Relaxed structures from a DFT study of Lu on Hf's site next to interstitial Cu in HfO2 (P21/c)

They can include metastable forms and reference structures, such as a clean host or a free molecule. Learned potentials proposed many of the starting structures, and made any amorphous part.

A periodic cell (CuHf47LuO96, charge +2), relaxed in HSE06:
145
Lattice="-4.2463 10.3485 -5.2284 4.2463 10.3485 5.2284 11.134 -5.1742 -5.2284" pbc="T T T"
Hf 7.801 7.557 -8.937
O 6.208 6.433 -7.974
O 6.614 9.094 -7.768
O 6.694 3.909 -7.736
O 3.353 6.878 -7.061
O 8.513 6.896 -7.052
O 8.554 1.647 -7.043
Hf 5.095 2.829 -6.758
Hf 5.12 7.92 -6.754
Hf -0.081 7.971 -6.691
Hf 7.274 0.259 -6.319
Hf 2.195 5.356 -6.279
Hf 7.354 5.383 -6.315
Hf 2.205 10.562 -6.3
Hf 7.343 10.564 -6.315
O 3.933 9.449 -6.104
O 9.038 -0.994 -6
O 3.92 4.305 -6.015
O 9.057 4.292 -6.027
O -1.194 9.498 -6.011
O 9.054 9.47 -6.016
O 10.924 -3.811 -5.367
O 5.758 6.502 -5.361
O 5.765 11.65 -5.362
O 5.764 1.335 -5.343
O 10.885 1.324 -5.329
O 0.637 6.516 -5.307
O 10.905 6.519 -5.334
O 0.633 11.677 -5.331
O 10.899 11.679 -5.33
Cu 8.577 -2.56 -5.229
O 6.239 3.845 -5.125
O 1.106 9.022 -5.095
O 6.245 8.994 -5.142
O 8.103 0.86 -4.444
O 2.951 6.042 -4.412
O 8.082 6.055 -4.44
O -2.169 11.229 -4.42
O 2.958 11.212 -4.445
O 8.083 11.24 -4.435
Hf 4.683 10.131 -4.173
Hf 9.871 -0.114 -4.134
Hf 4.683 4.967 -4.136
Hf 9.8 4.958 -4.141
Hf -0.448 10.145 -4.112
Hf 9.782 10.144 -4.135
Hf 9.871 15.263 -4.142
Hf 6.89 2.375 -3.698
Hf 12.046 2.402 -3.689
Hf 6.912 7.549 -3.702
Hf 1.784 7.565 -3.692
Hf 12.017 7.601 -3.7
Hf 1.758 12.708 -3.694
Hf 6.88 12.722 -3.702
Hf 12.047 12.701 -3.697
O 8.569 -1.773 -3.591
O 3.536 3.436 -3.439
O 8.572 3.475 -3.419
O -1.628 8.63 -3.401
O 3.505 8.644 -3.429
O 8.62 8.643 -3.399
O -1.648 13.832 -3.409
O 3.468 13.775 -3.408
O 8.576 13.895 -3.398
O 5.322 1.231 -2.722
O 10.466 1.253 -2.722
O 0.209 6.445 -2.706
O 5.335 6.436 -2.734
O 10.484 6.475 -2.745
O 0.188 11.607 -2.713
O 5.327 11.594 -2.749
O 10.444 11.621 -2.717
O 10.867 3.848 -2.573
O 0.802 3.981 -2.574
O 5.213 16.72 -2.635
O 5.765 -1.281 -2.461
O 5.806 3.912 -2.498
O 0.685 9.108 -2.488
O 5.821 9.095 -2.52
O 10.945 9.109 -2.476
O 0.67 14.259 -2.491
O 5.796 14.257 -2.502
O 2.502 1.736 -1.823
O 7.633 1.692 -1.831
O 12.773 1.718 -1.812
O 2.532 6.928 -1.81
O 7.646 6.876 -1.813
O 2.506 12.053 -1.799
O 7.646 12.066 -1.82
O 2.469 17.265 -1.784
Hf -0.604 2.817 -1.682
O 12.857 7.03 -1.645
Hf 4.241 2.797 -1.52
Hf 9.328 2.789 -1.535
Hf -0.88 7.981 -1.53
Hf 4.254 7.994 -1.534
Hf 9.351 7.952 -1.514
Hf -0.899 13.149 -1.523
Hf 4.224 13.138 -1.533
Hf 1.36 0.208 -1.084
Lu 11.532 5.284 -1.102
Hf 1.393 5.435 -1.085
Hf 6.444 5.387 -1.088
Hf 1.328 10.567 -1.063
Hf 6.466 10.554 -1.117
Hf 1.325 15.73 -1.09
O 3.072 4.314 -0.815
O 8.152 4.29 -0.8
O 3.054 9.487 -0.783
O 8.193 9.474 -0.803
O 3.057 14.659 -0.81
O 13.387 4.284 -0.745
O 4.877 6.515 -0.122
O 4.91 11.674 -0.135
O 9.923 6.525 0.003
O 5.36 3.835 0.12
O 10.425 3.79 0.132
O 0.261 3.871 0.058
O 0.244 9.019 0.101
O 5.38 9.019 0.102
O 10.498 9.005 0.141
O 0.241 14.194 0.135
O 5.369 14.187 0.091
O 0.303 19.366 0.136
O 7.159 6.022 0.82
O 2.083 6.061 0.795
O 12.389 6.238 0.802
O 7.215 11.205 0.782
O 2.085 16.395 0.794
O 2.071 11.243 0.881
Hf 8.866 4.919 1.087
Hf 3.804 4.965 1.089
Hf 3.8 10.132 1.073
Hf 8.897 10.131 1.088
Hf 3.812 15.347 1.057
Hf 6.011 7.546 1.521
Hf 6.093 12.724 1.463
Hf 10.858 7.525 1.671
O 7.751 8.61 1.824
O 2.613 8.654 1.83
O 2.663 13.83 1.829
O 4.449 6.426 2.495
O 4.491 11.631 2.457
O 4.928 9.114 2.723
Hf 3.367 7.974 3.708

A periodic cell (CuHf47LuO96, charge +1, net moment 1 μB), relaxed in HSE06:
145
Lattice="-4.2463 10.3485 -5.2284 4.2463 10.3485 5.2284 11.134 -5.1742 -5.2284" pbc="T T T"
Hf 7.783 7.549 -8.932
O 6.193 6.438 -7.974
O 6.69 3.942 -7.751
O 6.676 9.096 -7.741
O 8.517 6.883 -7.052
O 8.521 1.703 -7.047
O 3.382 6.902 -7.012
Hf 5.135 2.82 -6.776
Hf 5.111 7.98 -6.753
Hf -0.019 7.969 -6.734
Hf 7.32 0.222 -6.31
Hf 2.211 5.386 -6.3
Hf 7.35 5.389 -6.317
Hf 2.207 10.562 -6.302
Hf 7.332 10.56 -6.32
O 9.026 -0.913 -6.012
O 3.937 4.303 -6.042
O 9.055 4.288 -6.012
O -1.208 9.463 -6.022
O 3.932 9.49 -6.035
O 9.014 9.458 -6.03
O 10.895 -3.848 -5.357
O 5.775 6.505 -5.352
O 10.895 6.461 -5.364
O 5.763 1.345 -5.346
O 10.892 1.319 -5.332
O 0.646 6.511 -5.323
O 0.633 11.674 -5.337
O 5.766 11.696 -5.348
O 10.896 11.687 -5.339
O 6.254 3.844 -5.127
O 1.11 9.02 -5.1
O 6.24 9.021 -5.132
O 8.082 0.88 -4.426
O 2.952 6.028 -4.417
O 8.085 6.05 -4.425
O -2.178 11.22 -4.437
O 2.948 11.218 -4.414
O 8.071 11.234 -4.437
Hf 4.68 4.957 -4.156
Hf 4.672 10.136 -4.151
Hf 9.793 15.345 -4.15
Hf 9.783 -0.228 -4.142
Hf 9.798 4.974 -4.126
Hf -0.46 10.133 -4.133
Hf 9.779 10.146 -4.147
Hf 4.622 15.298 -4.074
Hf 11.997 2.336 -3.705
Hf 6.897 2.376 -3.707
Hf 1.774 7.541 -3.7
Hf 6.899 7.551 -3.717
Lu 11.982 7.624 -3.712
Hf 1.752 12.703 -3.688
Hf 6.9 12.727 -3.701
Hf 12.029 12.723 -3.702
O 8.623 13.828 -3.457
O 8.6 -1.711 -3.4
O 3.514 3.452 -3.417
O 8.623 3.459 -3.409
O -1.638 8.638 -3.403
O 3.503 8.616 -3.442
O 8.605 8.637 -3.422
O -1.639 13.813 -3.413
O 3.471 13.786 -3.389
O 5.33 1.255 -2.728
O 10.452 1.257 -2.731
O 0.203 6.425 -2.711
O 5.329 6.421 -2.747
O 0.201 11.591 -2.725
O 5.338 11.61 -2.74
O 10.45 11.638 -2.741
O 5.309 16.767 -2.682
Cu 13.252 5.157 -2.618
O 10.358 6.399 -2.617
O 5.793 -1.255 -2.477
O 0.735 3.913 -2.475
O 5.816 3.919 -2.504
O 10.944 3.927 -2.471
O 0.683 9.084 -2.479
O 5.816 9.103 -2.539
O 10.867 9.149 -2.476
O 0.683 14.26 -2.518
O 5.792 14.261 -2.483
O 2.528 1.709 -1.813
O 7.629 1.72 -1.808
O 12.785 1.717 -1.823
O 12.788 6.78 -1.756
O 2.53 6.879 -1.824
O 7.599 6.919 -1.793
O 2.504 12.045 -1.767
O 7.664 12.083 -1.837
O 2.513 17.231 -1.809
Hf 4.264 7.937 -1.576
Hf -0.869 2.834 -1.523
Hf 4.247 2.799 -1.523
Hf 9.331 2.792 -1.53
Hf -0.903 7.969 -1.517
Hf 9.331 7.996 -1.528
Hf -0.898 13.149 -1.526
Hf 4.224 13.146 -1.521
Hf 1.344 0.214 -1.097
Hf 1.349 5.394 -1.084
Hf 6.462 5.379 -1.092
Hf 1.337 10.525 -1.072
Hf 6.514 10.573 -1.148
Hf 1.334 15.714 -1.079
O 13.258 4.329 -0.882
Hf 11.346 5.414 -0.941
O 3.059 4.294 -0.792
O 8.193 4.318 -0.788
O 3.112 9.452 -0.831
O 8.201 9.518 -0.815
O 3.049 14.64 -0.789
O 4.926 11.661 -0.151
O 4.887 6.49 -0.117
O 9.911 6.555 -0.02
O 5.473 8.964 0.041
O 0.178 14.258 0.044
O 0.234 3.846 0.11
O 5.374 3.825 0.11
O 0.248 9.001 0.139
O 10.488 9.027 0.135
O 5.361 14.178 0.122
O 0.197 19.366 0.081
O 10.453 3.86 0.153
O 7.169 6 0.828
O 12.272 6.047 0.83
O 2.094 6.072 0.8
O 7.187 11.21 0.792
O 2.072 16.394 0.801
Hf 4.026 10.116 0.93
O 2.158 11.104 0.865
Hf 3.804 4.948 1.079
Hf 8.916 10.142 1.094
Hf 3.8 15.31 1.103
Hf 6.049 7.521 1.533
Hf 6.049 12.738 1.538
Hf 11.116 7.577 1.58
O 7.755 8.617 1.806
O 2.626 8.678 1.808
O 2.688 13.83 1.864
O 4.439 6.431 2.509
O 4.468 11.576 2.476
O 4.95 9.074 2.68
Hf 3.4 7.911 3.706

A periodic cell (CuHf47LuO96), relaxed in HSE06:
145
Lattice="-4.2463 10.3485 -5.2284 4.2463 10.3485 5.2284 11.134 -5.1742 -5.2284" pbc="T T T"
Hf 7.78 7.543 -8.925
O 6.201 6.435 -7.957
O 6.686 3.927 -7.729
O 6.68 9.092 -7.733
O 8.527 1.698 -7.051
O 8.519 6.876 -7.05
O 3.396 6.912 -7.034
Hf 5.117 2.806 -6.761
Hf -0.014 7.982 -6.754
Hf 5.117 7.979 -6.755
Hf 7.32 0.228 -6.307
Hf 2.231 5.407 -6.319
Hf 7.341 5.387 -6.314
Hf 2.215 10.568 -6.311
Hf 7.327 10.553 -6.32
O 9.032 -0.877 -6.007
O 3.944 4.317 -6.043
O 9.038 4.276 -6.019
O 9.012 9.45 -6.022
O -1.199 9.472 -6.023
O 3.933 9.483 -6.029
O 10.849 6.461 -5.385
O 10.902 -3.845 -5.335
O 5.755 1.336 -5.341
O 10.89 1.318 -5.344
O 0.654 6.526 -5.338
O 5.767 6.507 -5.345
O 0.643 11.684 -5.341
O 5.763 11.682 -5.348
O 10.893 11.69 -5.331
O 6.243 3.841 -5.114
O 1.12 9.028 -5.107
O 6.236 9.015 -5.113
O 8.072 0.881 -4.42
O 8.07 6.039 -4.421
O 2.965 6.061 -4.432
O -2.163 11.231 -4.436
O 2.957 11.226 -4.423
O 8.073 11.222 -4.433
Hf 9.788 -0.214 -4.139
Hf 4.681 4.968 -4.149
Hf 9.799 4.955 -4.138
Hf -0.452 10.135 -4.138
Hf 4.675 10.139 -4.147
Hf 9.781 10.142 -4.142
Hf 9.799 15.312 -4.14
Hf 6.897 2.379 -3.697
Hf 12.006 2.352 -3.701
Hf 6.901 7.546 -3.705
Hf 1.786 7.56 -3.697
Hf 1.765 12.72 -3.7
Hf 6.917 12.727 -3.726
Hf 12.031 12.723 -3.701
Lu 11.875 7.569 -3.647
O 8.614 -1.711 -3.412
O 3.502 3.469 -3.414
O 8.617 3.456 -3.413
O -1.636 8.647 -3.402
O 3.497 8.64 -3.414
O 8.611 8.621 -3.418
O -1.638 13.81 -3.408
O 3.497 13.825 -3.449
O 8.63 13.8 -3.424
O 5.323 1.261 -2.727
O 10.441 1.25 -2.73
O 0.214 6.439 -2.725
O 5.321 6.429 -2.734
O 0.217 11.602 -2.734
O 5.338 11.624 -2.745
O 10.452 11.632 -2.734
O 5.324 16.79 -2.717
O 10.34 6.369 -2.644
O 5.799 -1.247 -2.49
O 0.699 3.916 -2.5
O 5.807 3.922 -2.5
O 10.953 3.898 -2.512
O 0.683 9.09 -2.495
O 5.803 9.11 -2.501
O 10.837 9.15 -2.451
O 0.689 14.252 -2.511
O 5.839 14.301 -2.549
O 2.52 1.711 -1.819
O 7.635 1.723 -1.806
O 12.76 1.694 -1.809
O 2.528 6.877 -1.819
O 7.597 6.917 -1.795
O 2.542 12.062 -1.805
O 7.635 12.072 -1.818
O 2.529 17.223 -1.821
O 12.784 6.875 -1.733
Hf 4.289 13.196 -1.641
Hf -0.914 2.812 -1.487
Hf 4.241 2.802 -1.523
Hf 9.362 2.807 -1.533
Hf -0.899 7.976 -1.522
Hf 4.248 7.963 -1.536
Hf 9.329 7.974 -1.504
Hf -0.898 13.151 -1.521
Hf 1.332 0.21 -1.082
Hf 1.34 5.386 -1.085
Hf 6.456 5.386 -1.089
Hf 11.587 5.392 -1.083
Hf 1.33 10.55 -1.086
Hf 6.464 10.572 -1.088
Hf 1.325 15.724 -1.081
O 3.051 4.29 -0.796
O 8.187 4.32 -0.818
O 13.306 4.285 -0.798
O 3.062 9.444 -0.798
O 8.157 9.491 -0.794
O 3.067 14.642 -0.809
O 4.886 6.498 -0.107
O 10.012 6.518 -0.082
O 4.861 11.717 -0.124
O 0.226 3.84 0.116
O 5.368 3.84 0.111
O 10.492 3.84 0.094
O 0.236 8.996 0.107
O 5.38 9.003 0.117
O 10.47 9.024 0.138
O 5.42 14.228 0.08
O 0.183 14.251 0.061
O 0.245 19.371 0.119
Cu 3.276 12.614 0.686
O 2.069 6.031 0.801
O 7.209 6.047 0.795
O 12.31 6.025 0.832
O 2.044 11.083 0.839
O 7.186 11.23 0.794
O 2.099 16.424 0.776
Hf 3.792 4.952 1.09
Hf 8.941 4.988 1.06
Hf 3.797 10.005 1.111
Hf 8.913 10.141 1.096
Hf 3.836 15.36 1.076
Hf 6.033 7.522 1.539
Hf 11.145 7.553 1.535
Hf 6.044 12.744 1.541
O 2.623 8.557 1.817
O 7.731 8.642 1.818
O 2.593 13.932 1.881
O 4.453 6.408 2.513
O 4.447 11.572 2.492
O 4.923 9.06 2.743
Hf 3.343 7.953 3.725

A periodic cell (CuHf47LuO96, charge +2), relaxed in DD-r2SCAN (22% exact exchange):
145
Lattice="-4.2408 10.328 -5.2028 4.2408 10.328 5.2028 11.0645 -5.164 -5.2028" pbc="T T T"
Hf 7.734 7.545 -8.894
O 6.147 6.418 -7.932
O 6.645 3.902 -7.703
O 6.567 9.076 -7.733
O 8.481 1.655 -6.995
O 3.306 6.878 -7.012
O 8.435 6.902 -6.999
Hf 5.052 2.82 -6.724
Hf 5.074 7.904 -6.72
Hf -0.101 7.953 -6.656
Hf 7.217 0.253 -6.286
Hf 7.297 5.369 -6.286
Hf 2.173 10.538 -6.268
Hf 7.287 10.54 -6.284
Hf 2.165 5.341 -6.248
O 3.906 9.447 -6.087
O 8.976 -0.994 -5.972
O 3.896 4.316 -6.001
O 9.008 4.301 -6.016
O -1.191 9.504 -6.003
O 9.005 9.471 -6.004
O 10.845 -3.8 -5.339
O 5.713 1.332 -5.31
O 10.809 1.322 -5.301
O 0.613 6.506 -5.277
O 5.708 6.49 -5.328
O 10.83 6.506 -5.303
O 5.714 11.629 -5.33
O 0.606 11.657 -5.299
O 10.822 11.658 -5.299
Cu 8.518 -2.556 -5.203
O 6.2 3.835 -5.105
O 1.089 9.002 -5.073
O 6.205 8.975 -5.121
O 8.037 0.841 -4.406
O 2.908 6.008 -4.37
O 8.016 6.022 -4.402
O -2.19 11.184 -4.381
O 2.915 11.169 -4.404
O 8.017 11.199 -4.395
Hf 9.808 -0.114 -4.11
Hf 4.649 4.96 -4.114
Hf 9.74 4.951 -4.121
Hf -0.459 10.128 -4.092
Hf 4.648 10.114 -4.15
Hf 9.724 10.126 -4.114
Hf 9.811 15.238 -4.126
Hf 6.843 2.374 -3.679
Hf 11.974 2.399 -3.673
Hf 6.864 7.537 -3.685
Hf 1.762 7.553 -3.674
Hf 11.947 7.585 -3.683
Hf 1.736 12.686 -3.676
Hf 6.833 12.7 -3.684
Hf 11.975 12.678 -3.68
O 8.523 -1.779 -3.573
O 3.525 3.405 -3.442
O 8.533 3.447 -3.419
O -1.617 8.591 -3.404
O 3.491 8.605 -3.43
O 8.58 8.606 -3.4
O 3.457 13.725 -3.411
O -1.635 13.781 -3.412
O 8.533 13.855 -3.395
O 5.28 1.228 -2.703
O 10.4 1.249 -2.703
O 0.193 6.428 -2.69
O 5.294 6.422 -2.715
O 10.416 6.461 -2.727
O 0.172 11.581 -2.695
O 5.287 11.57 -2.73
O 10.377 11.596 -2.698
O 10.812 3.843 -2.564
O 0.794 3.973 -2.565
O 5.174 16.686 -2.618
O 5.731 -1.274 -2.45
O 5.776 3.907 -2.49
O 0.679 9.09 -2.481
O 5.79 9.08 -2.513
O 10.89 9.092 -2.468
O 0.665 14.232 -2.485
O 5.766 14.232 -2.493
O 7.575 1.709 -1.802
O 12.691 1.733 -1.787
O 2.466 1.757 -1.794
O 2.497 6.936 -1.781
O 7.587 6.884 -1.785
O 2.473 12.05 -1.772
O 7.588 12.063 -1.79
O 2.434 17.253 -1.756
Hf -0.606 2.809 -1.674
O 12.781 7.024 -1.637
Hf 4.216 2.788 -1.512
Hf 9.28 2.782 -1.526
Hf 9.301 7.932 -1.507
Hf -0.88 7.961 -1.523
Hf 4.229 7.974 -1.526
Hf -0.898 13.119 -1.514
Hf 4.2 13.107 -1.525
Hf 1.347 0.205 -1.082
Lu 11.472 5.275 -1.101
Hf 1.38 5.42 -1.082
Hf 6.407 5.372 -1.082
Hf 1.317 10.542 -1.06
Hf 6.431 10.528 -1.111
Hf 1.313 15.695 -1.086
O 3.07 4.327 -0.831
O 8.125 4.303 -0.814
O 13.332 4.296 -0.761
O 3.051 9.488 -0.798
O 8.167 9.476 -0.817
O 3.054 14.651 -0.826
O 4.846 6.504 -0.116
O 4.879 11.652 -0.131
O 9.871 6.513 0.005
O 5.34 3.825 0.114
O 10.381 3.782 0.129
O 0.263 3.861 0.054
O 0.249 8.998 0.096
O 5.36 8.997 0.096
O 10.455 8.982 0.138
O 0.245 14.163 0.128
O 5.347 14.155 0.087
O 0.305 19.326 0.129
O 2.059 6.025 0.809
O 7.111 5.988 0.836
O 12.328 6.227 0.799
O 7.164 11.156 0.8
O 2.062 16.341 0.806
O 2.051 11.202 0.889
Hf 8.826 4.912 1.083
Hf 3.79 4.958 1.084
Hf 3.787 10.114 1.066
Hf 8.858 10.113 1.085
Hf 3.797 15.319 1.052
Hf 5.984 7.533 1.513
Hf 6.066 12.7 1.453
Hf 10.807 7.511 1.664
O 2.621 8.614 1.8
O 7.735 8.568 1.795
O 2.664 13.787 1.805
O 4.473 11.602 2.447
O 4.428 6.41 2.488
O 4.918 9.096 2.703
Hf 3.362 7.955 3.689

A periodic cell (CuHf47LuO96, charge +1, net moment 1 μB), relaxed in DD-r2SCAN (22% exact exchange):
145
Lattice="-4.2408 10.328 -5.2028 4.2408 10.328 5.2028 11.0645 -5.164 -5.2028" pbc="T T T"
Hf 7.719 7.539 -8.89
O 6.135 6.424 -7.93
O 6.642 3.936 -7.719
O 6.628 9.081 -7.709
O 8.448 1.718 -6.997
O 3.331 6.91 -6.96
O 8.443 6.89 -7.001
Hf 5.093 2.812 -6.741
Hf -0.036 7.951 -6.702
Hf 5.069 7.962 -6.719
Hf 7.266 0.219 -6.28
Hf 2.182 5.373 -6.27
Hf 7.296 5.376 -6.288
Hf 2.178 10.539 -6.273
Hf 7.278 10.537 -6.29
O 8.976 -0.896 -5.999
O 3.916 4.317 -6.031
O 9.008 4.299 -6.002
O -1.202 9.467 -6.012
O 3.911 9.494 -6.026
O 8.968 9.46 -6.018
O 10.82 -3.838 -5.328
O 5.714 1.345 -5.314
O 10.819 1.319 -5.302
O 0.622 6.502 -5.293
O 5.726 6.494 -5.322
O 10.821 6.45 -5.334
O 0.609 11.654 -5.307
O 5.717 11.675 -5.317
O 10.822 11.666 -5.308
O 6.217 3.835 -5.108
O 1.097 9.002 -5.081
O 6.203 9.001 -5.112
O 8.018 0.86 -4.387
O 2.911 5.997 -4.378
O 8.019 6.017 -4.387
O -2.193 11.179 -4.399
O 2.908 11.175 -4.376
O 8.005 11.191 -4.396
Hf 9.726 -0.224 -4.122
Hf 4.648 4.952 -4.136
Hf 9.741 4.968 -4.106
Hf -0.466 10.117 -4.114
Hf 4.64 10.121 -4.131
Hf 9.724 10.128 -4.126
Hf 4.589 15.271 -4.053
Hf 9.735 15.317 -4.129
Hf 11.928 2.337 -3.686
Hf 6.853 2.376 -3.69
Hf 1.755 7.531 -3.683
Hf 6.855 7.54 -3.7
Lu 11.914 7.609 -3.699
Hf 1.733 12.682 -3.673
Hf 6.855 12.706 -3.683
Hf 11.96 12.701 -3.686
O 8.584 13.783 -3.454
O 8.563 -1.727 -3.401
O 3.502 3.424 -3.421
O 8.587 3.433 -3.41
O -1.625 8.602 -3.406
O 3.493 8.579 -3.446
O 8.57 8.598 -3.424
O 3.462 13.737 -3.394
O -1.626 13.769 -3.415
O 5.292 1.251 -2.71
O 10.389 1.255 -2.713
O 0.189 6.411 -2.694
O 5.293 6.406 -2.73
O 0.188 11.569 -2.708
O 5.299 11.586 -2.723
O 10.387 11.613 -2.723
O 5.271 16.733 -2.665
O 10.298 6.386 -2.602
O 5.764 -1.248 -2.47
O 0.73 3.908 -2.47
O 5.787 3.914 -2.498
O 10.893 3.924 -2.462
O 0.68 9.069 -2.474
O 5.788 9.088 -2.532
O 10.816 9.132 -2.468
O 0.68 14.235 -2.511
O 5.764 14.236 -2.476
O 2.495 1.727 -1.788
O 7.573 1.74 -1.781
O 12.707 1.731 -1.799
O 2.5 6.887 -1.799
O 7.545 6.928 -1.765
O 7.607 12.081 -1.808
O 2.481 17.221 -1.784
O 12.718 6.769 -1.745
O 2.476 12.042 -1.746
Hf 4.241 7.92 -1.569
Hf -0.867 2.825 -1.52
Hf 4.224 2.791 -1.517
Hf 9.285 2.785 -1.522
Hf -0.899 7.951 -1.511
Hf 9.283 7.979 -1.52
Hf -0.895 13.121 -1.519
Hf 4.203 13.118 -1.515
Hf 1.334 0.211 -1.093
Hf 1.339 5.382 -1.08
Hf 6.428 5.367 -1.089
Hf 1.328 10.505 -1.07
Hf 6.479 10.55 -1.145
Hf 1.325 15.682 -1.077
O 13.199 4.332 -0.882
Hf 11.287 5.403 -0.935
O 3.056 4.307 -0.808
O 8.168 4.334 -0.804
O 3.107 9.452 -0.845
O 8.177 9.522 -0.832
O 3.049 14.635 -0.808
O 4.858 6.482 -0.113
O 4.9 11.645 -0.148
O 9.859 6.545 -0.016
O 5.452 8.947 0.035
O 0.185 14.228 0.04
O 0.241 3.838 0.104
O 5.355 3.817 0.102
O 10.406 3.849 0.149
O 0.255 8.983 0.132
O 10.444 9.007 0.129
O 5.342 14.151 0.116
O 0.206 19.327 0.076
O 2.077 6.048 0.81
O 7.12 5.967 0.843
O 12.205 6.02 0.842
O 7.14 11.165 0.807
O 2.052 16.343 0.812
Hf 4.012 10.1 0.924
O 2.143 11.074 0.863
Hf 3.792 4.944 1.073
Hf 8.878 10.127 1.089
Hf 3.787 15.283 1.096
Hf 6.024 7.511 1.523
Hf 6.023 12.717 1.527
Hf 11.066 7.566 1.572
O 7.739 8.579 1.776
O 2.622 8.662 1.794
O 2.694 13.782 1.834
O 4.419 6.418 2.498
O 4.446 11.55 2.466
Cu 2.115 10.312 2.597
O 4.939 9.06 2.662
Hf 3.395 7.896 3.691

A periodic cell (CuHf47LuO96), relaxed in DD-r2SCAN (22% exact exchange):
145
Lattice="-4.2408 10.328 -5.2028 4.2408 10.328 5.2028 11.0645 -5.164 -5.2028" pbc="T T T"
Hf 7.715 7.531 -8.881
O 6.142 6.419 -7.913
O 6.637 3.921 -7.695
O 6.632 9.075 -7.7
O 8.451 1.714 -6.997
O 3.343 6.92 -6.979
O 8.443 6.882 -6.996
Hf 5.074 2.796 -6.727
Hf -0.032 7.962 -6.72
Hf 5.074 7.958 -6.721
Hf 7.265 0.223 -6.275
Hf 2.201 5.393 -6.289
Hf 7.286 5.372 -6.282
Hf 2.185 10.542 -6.28
Hf 7.272 10.528 -6.289
O 8.986 -0.855 -5.993
O 3.922 4.329 -6.032
O 8.99 4.286 -6.006
O -1.196 9.474 -6.012
O 3.912 9.485 -6.019
O 8.967 9.453 -6.012
O 10.775 6.449 -5.351
O 10.827 -3.836 -5.304
O 5.705 1.335 -5.308
O 10.815 1.317 -5.312
O 0.63 6.514 -5.308
O 5.717 6.495 -5.313
O 0.618 11.662 -5.308
O 5.714 11.66 -5.317
O 10.818 11.667 -5.3
O 6.203 3.83 -5.093
O 1.106 9.007 -5.087
O 6.198 8.994 -5.093
O 8.005 0.856 -4.377
O 2.923 6.025 -4.391
O 8.002 6.004 -4.38
O -2.18 11.188 -4.397
O 2.915 11.181 -4.381
O 8.005 11.175 -4.39
Hf 9.73 -0.211 -4.118
Hf 9.74 4.946 -4.116
Hf 4.647 4.959 -4.128
Hf -0.46 10.118 -4.117
Hf 4.642 10.121 -4.126
Hf 9.725 10.123 -4.12
Hf 9.741 15.284 -4.119
Hf 6.851 2.376 -3.678
Hf 11.936 2.35 -3.683
Hf 1.765 7.547 -3.679
Hf 6.855 7.533 -3.686
Hf 1.746 12.697 -3.681
Hf 6.873 12.703 -3.709
Hf 11.959 12.701 -3.683
Lu 11.803 7.554 -3.627
O 8.579 -1.732 -3.414
O 3.49 3.438 -3.417
O 8.579 3.426 -3.414
O -1.623 8.61 -3.403
O 3.485 8.601 -3.416
O 8.575 8.58 -3.421
O 8.594 13.749 -3.427
O -1.624 13.76 -3.41
O 3.486 13.775 -3.45
O 10.377 1.246 -2.711
O 5.282 1.255 -2.707
O 0.198 6.423 -2.707
O 5.281 6.412 -2.715
O 0.203 11.576 -2.714
O 5.3 11.596 -2.727
O 10.387 11.606 -2.714
O 5.284 16.753 -2.699
O 10.275 6.352 -2.626
O 5.77 -1.244 -2.483
O 0.691 3.909 -2.495
O 5.776 3.914 -2.492
O 10.898 3.892 -2.504
O 0.678 9.074 -2.487
O 5.773 9.091 -2.494
O 0.686 14.226 -2.503
O 5.812 14.275 -2.541
O 10.782 9.134 -2.441
O 2.486 1.727 -1.793
O 7.577 1.741 -1.777
O 12.678 1.713 -1.78
O 2.495 6.883 -1.79
O 7.54 6.924 -1.766
O 2.514 12.058 -1.773
O 7.577 12.07 -1.79
O 2.497 17.209 -1.795
O 12.698 6.882 -1.704
Hf 4.27 13.168 -1.633
Hf -0.914 2.803 -1.48
Hf 4.216 2.792 -1.515
Hf 9.312 2.797 -1.525
Hf 4.223 7.943 -1.527
Hf -0.897 7.956 -1.514
Hf 9.28 7.955 -1.495
Hf -0.896 13.121 -1.512
Hf 1.32 0.207 -1.078
Hf 1.328 5.371 -1.08
Hf 6.42 5.371 -1.084
Hf 11.525 5.376 -1.078
Hf 1.318 10.525 -1.078
Hf 6.427 10.546 -1.084
Hf 1.315 15.69 -1.076
O 3.048 4.302 -0.811
O 8.159 4.332 -0.832
O 13.253 4.298 -0.814
O 3.059 9.446 -0.811
O 8.13 9.492 -0.809
O 3.063 14.632 -0.822
O 4.855 6.486 -0.101
O 9.957 6.507 -0.077
O 4.833 11.69 -0.12
O 0.233 3.829 0.11
O 5.349 3.829 0.106
O 10.447 3.829 0.09
O 0.241 8.975 0.102
O 5.36 8.982 0.111
O 10.426 9.003 0.133
O 0.19 14.218 0.06
O 5.397 14.192 0.074
O 0.25 19.329 0.113
Cu 3.243 12.577 0.657
O 2.046 5.997 0.816
O 7.161 6.012 0.81
O 12.237 5.989 0.848
O 7.138 11.185 0.809
O 2.079 16.374 0.789
O 2.025 11.046 0.854
Hf 3.778 4.945 1.085
Hf 8.902 4.981 1.055
Hf 3.784 9.989 1.106
Hf 8.874 10.122 1.091
Hf 3.818 15.329 1.072
Hf 6.006 7.51 1.531
Hf 11.094 7.541 1.527
Hf 6.017 12.719 1.531
O 2.632 8.519 1.79
O 7.714 8.603 1.79
O 2.591 13.887 1.86
O 4.431 6.393 2.507
O 4.422 11.551 2.483
O 4.914 9.045 2.724
Hf 3.34 7.934 3.707
